Calculated properties

formula	system	theory	remark	forward barrier [eV]	reverse barrier [eV]	reaction energy (final less initial state) [eV]
an O vacancy near the interface of amorphous HfO2 on amorphous In3GaZn2O8	1.4 Å into the amorphous HfO2 from interface 2, total charge +1, reaction: H in the O vacancy → the vacancy + H on a nearby anion	HSE06	one path at one site in one model; not checked against measurements	1.23	0.98	0.25